Calculated properties

Within B3LYP-D4/C-PCM, transition state 2 for oxidative attack of aqueous ClO⁻ on the Si-Si bond of the Si model cluster SiH$_{2}$F-SiH$_{3}$ (3 further explicit waters, etchant at 1 mol/L, multistep oxidation; at this point: Si-O forms, Si-Si breaks and O-Cl breaks) is found to have a Si(central)–Si(leaving) bond length of 2.453 Å and an absolute value of the imaginary frequency of 380 cm⁻¹.
Within B3LYP-D4/C-PCM, the transition state in the aqueous oxidation of the Si-Si bond of SiH2F-SiH3 (a cluster model of silicon) by H2O2 with HF (3 further explicit waters, etchant at 1 mol/L, its parts already together, one-step oxidation; at this point: 3 Si-O bonds form, Si-Si breaks, O-O breaks and 4 H transfers) is found to have a Si(central)–Si(leaving) bond length of 2.427 Å and an absolute value of the imaginary frequency of 440 cm⁻¹.